Simulation summary

- monoclinic ordered GeZr0.5Ti0.5O4 (P2), -0.75% biaxial strain in the (001) plane: GGA-PBE (remark: doubtful) hole effective mass (harmonic mean over directions) 3.583 m_0
- ordered Hf0.5Zr0.5Se5, atomically thin sheet, +0.5% biaxial strain in its plane: LDA calculated band gap 0.00 eV
- triclinic ordered ZnSn0.25Ge0.25Si0.5N2 (P1), -3% uniaxial strain along [100]: SevenNet-l3i5+D3(BJ) (machine-learned potential) ΔE vs. the undeformed cell 9.135 meV atom⁻¹, axial stress under uniaxial loading (tensile positive) -8.359 GPa
- rhombohedral ordered Zn0.5Cd0.5Ge0.5Si0.5O3 (R3), +2% uniaxial strain along [0001]: GGA-PBEsol atomic volume 10.4 A^3/atom